First-principles data

- hcp Ag [P6_3/mmc, no. 194], substitutional Pb dopant (Pb_{Ag}), sublattice concentration 1/36: optB88-vdW (remark: doubtful: it includes the strain energy of another functional's geometry) substitution energy 0.3 eV
- GeSiC(1 1 0) surface [I4_1md, no. 109], film 4.7 angstroms in thickness: rev-vdW-DF2 (remark: doubtful: it includes the strain energy of another functional's geometry) surface energy 1.2 J/m2